With HSE06-D3(BJ)//r²SCAN+rVV10, we obtain for the etch step (*N)2(*NH)SiF + HF(g) + HF(g) → (*N)2SiF2 + *NH2 + HF(g) (HF breaking the Si-N back bond (to *NH), with a second HF as the proton's relay) on a-Si3N4 with 4.3 NH2/nm² and 4.3 NH/nm² (Si site, starting coordination 1 F (1.61 Å) + 3 N (1.70, 1.78, 1.82 Å), rupture of the 1.70 Å bond, lateral cell area 1.16 nm²) (remark: r2SCAN+rVV10 missed its lab check on barriers; a higher saddle may lie on the way; its edge-sharing tetrahedra may be unusually reactive; one patch of a glass that a learned potential made; one site of one small amorphous model; the path runs on past a lower adduct; the saddle covers only a later part of the step; the saddle covers only part of the step; the surface is metastable, as it has a lower form) a backward barrier from a reaction intermediate of 0.43 eV.

Calculations on a surface As atom (bonded to 2 Ga and As; 1.0 Å above the adsorbate-free surface's top heavy atom) beside reacted N2O (split into N2 (with no bond to the surface) and O (on Ga)) on bare GaAs(110) surface (surface concentration Γ = 0.74 nm⁻²) with r²SCAN+rVV10 (remark: other products may be lower) yield an As–Ga bond length of 2.58 angstrom and an As-As bond distance of 2.64 angstrom.

With RPBE//r²SCAN+rVV10, we obtain for the reaction H2(g) + CH3* → H* + CH4(g) (exchange with a surface group; the molecule's H atom bonds to the surface group's C atom, and the rest of the molecule stays on the surface) at a surface In atom on otherwise clean InP(111)A-(2×2) (neighbouring P site occupied by H, cell area 1.80 nm²) (remark: not checked against measurements) an energy barrier measured from the adsorbed state of 1.39 eV, an energy of the transition state above the separated reactants of 1.42 eV, a reverse barrier from the adsorbed products of 1.86 eV and an overall energy barrier including desorption (largest rise from any state to a later one) of 1.42 eV.

With optB88-vdW on rev-vdW-DF2 geometries, we obtain for an ordered monolayer of the carboxylic acid C7HF5O2 (R-COOH → RCOO* + ½ H2, R = pentafluorophenyl) on bare RuAl(110) surface (packing density 3.99 molecules/nm², 2 per supercell) (remark: not checked against measurements; r2SCAN+rVV10's magnetism here may be an artefact; noisy by about 0.05 eV) a work function of the bare surface of 4.92 eV.

Calculations on NiCl2* → NiCl* + Cl* over Ni-terminated δ-phase Ni2Si(100) (setting b < a < c) carrying 22.9 Ni atoms nm⁻² (slab cell with a surface area of 1.05 nm²) with rev-vdW-DF2 (remark: this method missed its lab check on clean surfaces' barriers; no saddle was found on the path) yield a highest energy on the proposed pathway, referenced to products adsorbed on separate slabs of 0.18 eV, a highest energy on the proposed pathway, relative to the vapor-phase reactant of -4.22 eV and an adsorbate-induced change in the proposed pathway's maximum energy with respect to the clean surface (gas reference) of -0.55 eV.

Calculations on Li on C's site in C (Fd-3m) (charge -2, spin 1/2, about C3v symmetry, nucleus: C with 4 C at 1.53 to 1.55 Å, 2.4 Å from the atom with the most spin, mean of 3 alike) with DD-PBE0 on HSE06 geometries yield an isotropic ¹³C hyperfine coupling constant of 26.2 MHz, a ¹³C anisotropic hyperfine parameter b (A∥ = a + 2b) of 3.98 MHz and a net spin within the atom's Voronoi cell of 0.030 electrons.

With rev-vdW-DF2 on r²SCAN+rVV10 geometries, we obtain for the reaction Si-N + HBr → Si-Br + H-N of one molecule with one Si-N bond in amorphous hydrogenated silicon-rich nitride (SiN:H) with 13 atomic percent hydrogen (simulation cell Si52N56H16) (single site chosen for low TS energy: bond length 1.78 Å, attacked Si bound to 3 N and 1 Si, leaving N bound to 3 Si, Si–N–Si angles of 103° and 113° to the reacting bond) (remark: barely checked against measurements; the glass is a bond-switching model; probably about 0.2 eV too low, to judge by coupled cluster on molecules; the attacked bond doesn't fully break) a TS energy (relative to the isolated molecule and bare glass) of -0.28 eV.

With PBEsol with a finer k-mesh on r²SCAN+rVV10 geometries, we obtain for a polar Pca2_1 Hf0.5Zr0.5O2(001) slab between the O faces of two RuO2(100) electrodes shorted together (8 cation planes thick, ordered alloy, rutile RuO2 strained to fit the film, abrupt single-domain model, polarization counted from cubic fluorite, with 1/2 O removed for each outermost cation at its top interface, polarized away from the top interface) (remark: the same calculation in HSE06 missed its lab check; sensitive to spin) an electron Schottky barrier height with polarization pointing away from the interface of 1.84 eV, an electron Schottky barrier height with polarization pointing toward the interface of 1.48 eV, an EF − EV at the interface that the polarisation points away from of 2.19 eV and a depth of the valence-band maximum below the electrode Fermi level (P toward the interface) of 2.55 eV.

With r²SCAN ΔSCF on r²SCAN+rVV10 geometries, we obtain for a surface Ti atom (bonded to 5 N, and to Br of the adsorbate; 0.1 Å above the adsorbate-free surface's top heavy atom; one of 2 alike) beside reacted Br2 (split into 2 × Br (on Ti)) on bare TiN(100) surface (surface concentration Γ = 0.86 nm⁻²) (remark: its lab check passed, but had no case like this; its calibration, in a metal, may not carry over; other products may be lower) a Ti 2p3/2 core-level binding energy relative to EF (calibrated against one experimental peak) of 455.22 eV.

With r2SCAN meta-GGA, we obtain for vanadium (V, which isn't a vacancy) on Y's site in YAl3N4 (Cm) (an ordered alloy) a V–N nearest-neighbour bond length for charge 0 of 1.95 angstrom and a displacement of V from the lattice site in charge state 0 of 0.05 angstrom.

Calculations on ruthenium replacing zirconium in zircon-type ZrSiO4 with HSE06 hybrid DFT (remark: less sure for a partly filled d or f shell; the carriers may be the host's own; a charge may not be stable; the host's gap may be too narrow) yield a transition level (-2/-4) above Ev of 6.06 eV and a transition level (-2/-4) below Ec of 0.40 eV.

With r2SCAN meta-GGA, we obtain for F-43m SiGe containing 3.7×10²⁰ cm⁻³ of Zn_Ge defects (1.56% of Ge sites) (periodically doped ordered alloy, neutral impurities, r2SCAN cell parameters from before doping, excluding SOC) (remark: not checked against measurements) an energy separation of the L valley from the lowest conduction band minimum in the undoped crystal of 0.421 eV and a doping shift ΔEL − ΔEc of the CB valley at L relative to the band edge of -0.005 eV.

Calculations on a C atom (bonded to 3 H and C; one of 3 alike) of intact adsorbed tBuOH on clean Cu(111) (surface concentration Γ = 1.14 nm⁻²) with r²SCAN+rVV10 yield a minimum C–H bond length of 1.09 angstrom, a C-H bond length (max) of 1.10 angstrom, a C-C bond distance of 1.52 angstrom and a height above the topmost non-hydrogen atom of the adsorbate-free surface of 3.3 angstrom.

Calculations on (0001)-oriented wurtzite Zn0.67Mg0.33O between short-circuited aluminum-terminated NiAl(001) electrodes (N = 8 cation planes, zigzag-chain ordering of the minority cation, NiAl (CsCl type) strained to the film, monodomain) with LDA on r²SCAN+rVV10 geometries (remark: the same calculation in HSE06 missed its lab check; an interface reacted; sensitive to the k-mesh; carriers spilled into the film in r2SCAN+rVV10, so barriers and fields reflect a pinned band edge, not the interface) yield an electron Schottky barrier height with polarization pointing away from the interface of -0.61 eV, an electron Schottky barrier height with polarization pointing toward the interface of -0.31 eV, an EF − EV at the interface that the polarisation points away from of 2.26 eV and a depth of the valence-band maximum below the electrode Fermi level (P toward the interface) of 1.96 eV.

Calculations on the bimolecular gas-phase exchange MoH(O)2Cl + SiH4 → MoH2(O)2 + SiH3Cl with r²SCAN-D4//ωB97X-D3(BJ) (remark: not checked against measurements) yield an enthalpy of reaction at 298 K of 72.3 kJ/mol.

Calculations on an F atom (bonded to Al of the surface) of reacted ClF3 (split into Cl (on Al) and 3 × F (on Al)) on clean Al(111) (surface concentration Γ = 0.91 nm⁻²) with PBEsol ΔSCF on r²SCAN+rVV10 geometries (remark: its lab check passed, but had no case like this; other products may be lower) yield a F 1s core-level binding energy relative to EF (calibrated against one experimental peak) of 684.78 eV.